Calculated properties

DD-RSH-CAM predicts that P_{Te} in trigonal tellurium has a closest phosphorus–tellurium distance, charge state -1 of 2.50 Å and an off-center displacement of P (charge state -1) of 0.07 Å. HSE06 predicts that P_{Mo} in 2H-molybdenum(IV) telluride has a closest phosphorus–tellurium distance, charge state -2 of 2.62 Å and an off-center displacement of P (charge state -2) of 1.00 Å.